First-principles data

HSE06 predicts that ZrNi6Al in P4/mmm (at 16 GPa) has a mean density of states in a window of roughly ±0.2 eV centred on EF of 0.415 states/eV per atom.
PBEsol gives CaAuSi in P4/nmm a mean density of states in a window of roughly ±0.2 eV centred on EF of 0.537 states/eV per atom, an isotropic shear modulus μ (Hill approximation) of 32.75 GPa, a Hill Young's modulus EH of 84.57 GPa, a C11 of 109.5 GPa, a C12 of 33.11 GPa and a C13 of 55.04 GPa.